First-principles data

Within PBEsol, an ordered alloy with C on 1 of 8 In sites in InP (F-43m, cubic) (charge-neutral In7CP8 cell with R3m symmetry, under [111] uniaxial tensile stress, remaining stresses zero) (remark: may be of another magnetic state; the cell distorts with no load, and only one orientation of that was followed) is found to have a true tensile stress (at 15% tensile strain) of 8.69 GPa, a true tensile stress (at 17.5% tensile strain) of 9.02 GPa and a true tensile stress (at 20% tensile strain) of 8.73 GPa.
Within PBEsol, an ordered alloy with Fe on 1 of 16 Mo sites in Mo (Im-3m, cubic) (neutral Mo15Fe supercell, space group Pm-3m, uniaxial tension along [100], transverse stresses relaxed) is found to have a true tensile stress (at 1% tensile strain) of 3.63 GPa, a true tensile stress (at 2.5% tensile strain) of 8.64 GPa, a true tensile stress (at 5% tensile strain) of 15.9 GPa, a true tensile stress (at 7.5% tensile strain) of 21.6 GPa, a true tensile stress (at 10% tensile strain) of 25.5 GPa and a true tensile stress (at 11.2% tensile strain) of 26.4 GPa.
CdSe (F-43m, cubic) (tensile loading in the [100] direction, uniaxial stress state) was studied in PBEsol, where its true tensile stress (at 15% tensile strain) equals 5.48 GPa, its true tensile stress (at 17.5% tensile strain) equals 6.68 GPa, its true tensile stress (at 20% tensile strain) equals 7.92 GPa, its true tensile stress (at 22.5% tensile strain) equals 9.19 GPa and its true tensile stress (at 25% tensile strain) equals 10.5 GPa.
AlAs (F-43m, cubic) (strained along the (111) plane normal, no lateral cell relaxation) was studied in RPBE, where its true tensile stress (at 18% tensile strain) equals 11.6 GPa and its true tensile stress (at 21% tensile strain) equals 10.3 GPa.
SiC (P63mc) (6H polytype, in tension along [2-1-10], other stresses relaxed) was studied in r2SCAN, where its true tensile stress (at 1% tensile strain) equals 4.85 GPa, its true tensile stress (at 2.5% tensile strain) equals 11.7 GPa, its true tensile stress (at 5% tensile strain) equals 21.8 GPa, its true tensile stress (at 7.5% tensile strain) equals 30.5 GPa, its true tensile stress (at 10% tensile strain) equals 37.8 GPa and its true tensile stress (at 12.5% tensile strain) equals 43.8 GPa.
VSi2 (P6_222, hexagonal) (C40-type structure, tensile axis [2-1-10], uniaxial stress state) was studied in r2SCAN (remark: run without spin, though a magnetic state lies lower at the highest stress), where its true tensile stress (at 1% tensile strain) equals 3.67 GPa, its true tensile stress (at 2.5% tensile strain) equals 8.65 GPa, its true tensile stress (at 5% tensile strain) equals 15.7 GPa, its true tensile stress (at 7.5% tensile strain) equals 21.3 GPa, its true tensile stress (at 10% tensile strain) equals 25.5 GPa and its true tensile stress (at 12.5% tensile strain) equals 28.5 GPa.
CdS (F-43m, cubic) (tensile loading in the [100] direction, uniaxial stress state) was studied in RPBE, where its true tensile stress (at 15% tensile strain) equals 5.92 GPa, its true tensile stress (at 17.5% tensile strain) equals 7.17 GPa, its true tensile stress (at 20% tensile strain) equals 8.47 GPa and its true tensile stress (at 22.5% tensile strain) equals 9.77 GPa.
Within PBEsol, ZnS (F-43m) (in tension along [110], other stresses relaxed) is found to have a true tensile stress (at 30% tensile strain) of 11.3 GPa.
Ag (Fm-3m, cubic) (tensile loading in the [111] direction, uniaxial stress state) was studied in r2SCAN, where its true tensile stress (at 1% tensile strain) equals 1.08 GPa, its true tensile stress (at 2.5% tensile strain) equals 2.69 GPa, its true tensile stress (at 5% tensile strain) equals 5.27 GPa and its true tensile stress (at 7.5% tensile strain) equals 7.46 GPa.
Within RPBE, Al3Ta (I4/mmm, tetragonal) (D0₂₂ type, tensile loading along [100] superimposed on 8 GPa hydrostatic pressure held fixed, remaining stresses relaxed, stress and strain referred to the pressurized reference state) (remark: past the first instability in r2SCAN) is found to have a true tensile stress (at 13.8% tensile strain) of 22.5 GPa, a true tensile stress (at 14.4% tensile strain) of 22.2 GPa and a true tensile stress (at 15% tensile strain) of 21.0 GPa.
Mo3Si (Pm-3n) (Cr3Si-type structure, in tension along [100], other stresses relaxed) was studied in PBEsol, where its true tensile stress (at 15% tensile strain) equals 35.7 GPa and its true tensile stress (at 17.5% tensile strain) equals 37.4 GPa.
BAs (F-43m) (in uniaxial strain normal to (110), lateral lattice held) was studied in RPBE, where its true tensile stress (at 1.2% tensile strain) equals 3.45 GPa, its true tensile stress (at 3% tensile strain) equals 8.09 GPa, its true tensile stress (at 6% tensile strain) equals 14.7 GPa, its true tensile stress (at 9% tensile strain) equals 19.8 GPa, its true tensile stress (at 12% tensile strain) equals 23.7 GPa and its true tensile stress (at 15% tensile strain) equals 26.5 GPa.